{"formula": "stepped 4H-SiC(0001) surface with bilayer steps, H-terminated except at the reaction site", "case": "reaction H(g) + CH3* → CH2* + H2(g) (abstraction by a radical) at a surface C atom at a step's edge, H on an adjacent C, 2.62 nm² surface cell", "xc": "transition-state theory on RPBE//r2SCAN+rVV10", "remark": "r2SCAN+rVV10 missed its lab check on barriers", "lg(r/s⁻¹) per free surface site, gas → TS, 1 Torr, 1100 °C": 4.6, "lg(r/s⁻¹) per free surface site, gas → TS, 1 Torr, 1350 °C": 4.8, "lg(r/s⁻¹) per free surface site, gas → TS, 1 Torr, 1600 °C": 4.9}
{"formula": "hydrogen interstitial defect in a-In-Zn-O, In/Zn = 1/5", "case": "150-atom cell, configuration 4, Fermi energy at the conduction band edge, ½H2 reference", "xc": "HISS", "remark": "a learned potential made the glass; not checked against measurements; includes a lasting rearrangement of the glass", "minimum E_form over sites (q = -1, hydroxyl next to 2 trapped electrons) [eV]": 0.23}
{"formula": "near-interface O vacancy with 2 N substituted for 2 O beside it, for amorphous Al2O3 on amorphous InGaZn4O7", "case": "z = 0.1 Å into amorphous Al2O3, with z = 0 at interface 1", "xc": "HSE", "remark": "one site in one model; the defect moves or rebonds away from this site", "net spin magnetic moment in charge state 0 [Bohr magnetons]": 0.00}
{"formula": "clean W(110)", "case": "inhibitor layer of methanesulfonic acid (bound by MeSO3H → CH3SO3* + ½ H2), lateral cell area: 1.48 nm²", "xc": "optB88-vdW//r2SCAN+rVV10", "remark": "r2SCAN+rVV10 missed its lab check on layers' densities and losses", "saturation uptake per unit area, until sites run out or further molecules gain over 2.0 eV less than the first [molecules per nm²]": 6.1}
{"formula": "gas-phase dissociative electron attachment e⁻ + InH2(SiMe3) → InH2 + SiMe3⁻", "xc": "B2GP-PLYP-D3(BJ)//ωB97X-D3(BJ)", "remark": "not checked against measurements", "thermochemical threshold at 0 K [eV]": 1.94}
{"formula": "NEt3 adsorbed on bare β-Mo2N(001)", "case": "adsorbed as the whole molecule, 0.69 per square nanometre", "xc": "vdW-DF2", "remark": "the same calculation in r2SCAN+rVV10 missed its lab check; the surface is metastable, as it has a lower form", "E_slab+ads − E_slab − E_ads,free [eV]": -0.93}
{"formula": "amorphous In-Ga-Zn-O (In:Ga:Zn = 2:1:2)", "case": "In atom (neighbours O at 2.09, 2.17, 2.18, 2.21, 2.34 and 2.54 Å; nearest metal Zn at 3.07 Å; 3.59 Å from the defect) at an O vacancy (charge +2; the missing O was bonded to 2 In and 2 Zn; nearest metals In at 2.4 Å, Zn at 2.7 Å, In at 2.8 Å, Zn at 3.2 Å and In at 3.6 Å)", "xc": "r²SCAN", "remark": "such values missed their lab check, which had only other elements; a learned potential made the glass; includes a lasting rearrangement of the glass", "quadrupole coupling constant C_Q of ¹¹⁵In [MHz]": 283, "electric field gradient asymmetry parameter": 0.71}
{"formula": "SiH4 adsorption on the pristine TiN(111) slab with Ti termination", "case": "coverage 1.08 per nm², reacted: split into SiH2 (on Ti) and 2 × H (on Ti), 2 Si-H bonds opened", "xc": "RPBE", "remark": "the same calculation in r2SCAN+rVV10 missed its lab check; the slab's magnetism is unchecked", "adsorption energy of the reacted state relative to the gas-phase molecule (negative if exothermic) [eV]": -3.75}